Computed values

| Formula | Symmetry | Case | Theory | Remark | Result |
|---|---|---|---|---|---|
| a 2-atom In cluster on bare β-Si3N4(0001) | - | lowest form found, unreacted with the surface | HSE06+D3(BJ)//r2SCAN+rVV10 | the same calculation in r2SCAN+rVV10 missed its lab check; the surface is metastable, as it has a lower form | cluster binding energy per atom vs. separated adatoms on the surface (positive = bound) 0.36 eV; ΔE for detaching one adatom to infinite separation on the surface 0.72 eV; mean adsorption energy per atom relative to free atoms (positive = exothermic) 3.44 eV |
| R3m γ-InSe with 6.25% P_Se (P concentration 1.1×10²¹ cm⁻³) | - | bulk, supercell with neutral dopants, site next to 3 In in the lower (−z) half-layer, fixed undoped r2SCAN+rVV10 lattice, Wyckoff site symmetry 3m, spin-orbit coupling omitted | HSE06 on r2SCAN+rVV10 geometries | not checked against measurements; another form is close in energy, and other methods may prefer it | Fermi level position below the VBM in a rigid-band model of the undoped host with the same number of holes 0.481 eV; g(E$_F$) of the undoped host in the rigid-band model at equal hole concentration 3.9e+21 per eV per cm³ |
| HfO2 | Pca21 | Y on Hf's site next to interstitial H, charge -2, C1 symmetry, local vibrational mode: the highest of 3 | HSE06 at r2SCAN's lattice | - | harmonic vibrational frequency (96-site supercell, single k-point) 1495 cm-1 |
| hexagonal GaN | - | platinum interstitial (Pt$_{i}$), charge +3, spin 1/2, about C1 symmetry, nucleus: Pt with 6 N at 2.05 to 2.40 Å and 4 Ga at 2.40 to 2.71 Å, part of the defect and with the most spin | r2SCAN on HSE06 geometries | this charge is never the stable one | N↑ − N↓ in the atom's Voronoi cell 0.452 electrons |
| RuO$_4$ adsorbed on Si$_{0.5}$Ge$_{0.5}$(100) with OH on the Si and H on the Ge of each dimer, on alternate sides of the row | - | coverage 0.82 × 10¹⁴ cm⁻², molecular state | r2SCAN+rVV10 | one random arrangement of the alloy; at best metastable, as a reacted form is lower in r2SCAN+rVV10; a bond of the surface opens | total Bader charge summed over the adsorbate atoms, net of nuclear charge -1.77 e; ΔE$_{vac}$ on adsorption 0.70 eV |
| reaction Ru(hfac)2(CO)2(g) + 2 AlH3(N(CH3)3)(g) → Ru(s) + 2 AlH2(hfac)(g) + 2 N(CH3)3(g) + 2 CO(g) + H2(g) | - | hfac: hexafluoroacetylacetonate | ωB97M(2) with measured sublimation enthalpies | the same calculation in ωB97M-V missed its lab check | 298 K reaction enthalpy -0.34 eV |
| amorphous In-Ga-Zn-O (In:Ga:Zn = 1:1:2) | - | O atom (neighbours Zn at 1.88 Å (which has 3 O), Zn at 1.88 Å (3 O), Zn at 1.99 Å (3 O), In at 2.28 Å (5 O); 2.93 Å from the defect) at an O vacancy holding one H (charge +1; as H on metal; the missing O was bonded to 1 Ga and 2 Zn; nearest metals Ga at 1.9 Å, Zn at 1.9 Å, Zn at 2.5 Å, Ga at 3.3 Å and Zn at 3.4 Å) | HSE06 on r2SCAN geometries | such values missed their lab check; a learned potential made the glass | oxygen-17 quadrupolar coupling C_Q -1.94 MHz; η$_Q$ 0.56 |
| amorphous In-Ga-Zn-O (In:Ga:Zn = 1:3:6) | - | O atom (of those within 4 Å) whose 1s level changes most at an O vacancy holding one H (charge -1; with two electrons trapped on metals) | r²SCAN | such values missed their lab check; a learned potential made the glass; some sites may ionize in a larger cell; some sites aren't minima in HSE06; some sites include a lasting rearrangement of the glass; most sites are probably less stable than at charge +1 | mean abs(C_Q) of ¹⁷O over 31 sites 3.44 MHz; unsigned ¹⁷O QCC (C_Q), min. over 31 sites 1.07 MHz; max abs(C_Q) of ¹⁷O over 31 sites 5.80 MHz; 1σ variation over 31 sites in the unsigned ¹⁷O NMR quadrupolar coupling C_Q 1.44 MHz; ¹⁷O NMR quadrupolar coupling magnitude abs(C_Q), averaged over the 4 sites with 2 O–Ga and 1 O–Zn bonds each 4.55 MHz; ¹⁷O NMR quadrupolar coupling magnitude abs(C_Q), averaged over the 6 sites with 1 O–Ga and 2 O–Zn bonds each 4.70 MHz |
| amorphous Ga-Zn oxide (Ga:Zn = 1:2) | - | Ga atom (bonded to 4 O; 3.74 Å from the defect) at interstitial H (charge -1; as H on metal; nearest metals Zn at 1.7 Å, Ga at 1.8 Å, Ga at 2.7 Å, Zn at 2.8 Å and Zn at 3.0 Å) | HSE06 on r2SCAN geometries | such values missed their lab check; a learned potential made the glass; usually not the lowest form at this charge; includes a lasting rearrangement of the glass; the sign means little, as η is near 1 | C_Q(⁷¹Ga) 14.8 MHz |
| amorphous InGaZnO$_4$ with 6.9 OH groups/nm² | - | In atom (bonded to 3 N, and to O of the surface) of intact adsorbed In(NMe2)3, coverage = 0.86/nm2 | HSE06 ΔSCF on r2SCAN+rVV10 geometries | its lab check passed, but had no case like this; one small patch, and a learned potential made the glass; the surface is metastable, as it has a lower form | ΔE$_B$(In 3d5/2) relative to the substrate line 1.23 eV |
| the reaction SiI3CH2CHCH2* → SiI2CH2CHCH2* + I* on Co/Si-terminated CoSi2(110) | - | - | harmonic transition-state theory on RPBE//rev-vdW-DF2 | - | log10(k$_f$/s⁻¹) at 200 °C 6.1; log10(k$_f$/s⁻¹) at 300 °C 7.3; log10(k$_f$/s⁻¹) at 400 °C 8.1; log10 of the site-normalized backward rate constant in s⁻¹ at unit coverages, 300 °C -5.3; log10 of the reaction probability per gas-surface collision at 300 °C -13.7 |
| 4H-SiC | P63mc | P on C's site next to Sc on Si's site, 4H polytype, charge +1, spin 1/2, on the quasi-cubic site of C and the quasi-cubic site of Si, about Cs symmetry, nucleus: P with 3 Si at 2.14 to 2.16 Å and 1 Sc at 2.43 Å, part of the defect, 3.32 Å from the atom with the most spin | PBEsol on HSE06 geometries | the isotropic part lacks core polarization; in a test radical the isotropic part was over 25% off the all-electron value | ³¹P Fermi contact hyperfine constant -4.42 MHz; ³¹P dipolar HFC A$_{dip}$ (A∥ = A$_{iso}$ + 2A_dip) 4.36 MHz |
| amorphous In-Ga oxide (In:Ga = 1:2) | - | Ga atom (bonded to 5 O; 2.69 Å from the defect) at an O vacancy (charge +2; the missing O was bonded to 2 Ga; nearest metals Ga at 2.2 Å, Ga at 2.7 Å, Ga at 2.9 Å, In at 3.4 Å and In at 3.5 Å) | HSE06 on r2SCAN geometries | such values missed their lab check; a learned potential made the glass | C_Q(⁷¹Ga) 20.2 MHz |
| P63mc phase of ZnO incorporating 1.2×10²¹ As atoms per cm³ in place of 2.78% of its Zn atoms | - | dopants neutral and periodically arranged, cell fixed at undoped r2SCAN, Wyckoff site symmetry m, no SOC | r²SCAN | the same calculation in HSE06 missed its lab check; another form is close in energy, and other methods may prefer it | calculated doping-induced change in the separation of the host-like conduction and valence band edges 0.277 eV |
| Mo2 cluster adsorbed on monolayer MoTe$_2$ | - | lowest-lying isomer found, unreacted with the support | r2SCAN+rVV10 | this method missed its lab check; the cluster lies on the sheet's other side; rests on an intact structure that is metastable against reacting with the surface | mean adsorption energy per atom relative to free atoms (positive = exothermic) 2.14 eV |
| RuAl(110) with 4.0 F per nm² on its terrace | - | etch step *RuF3 + *F → RuF4(g) (the Ru is an adatom, and takes F from the terrace), 1.00 nm² surface cell | r2SCAN+rVV10 | not checked against measurements; a structure isn't fully relaxed; r2SCAN+rVV10's magnetism here may be an artefact | E(adsorbed product, lowest form found) − E(reactant state) 0.15 eV |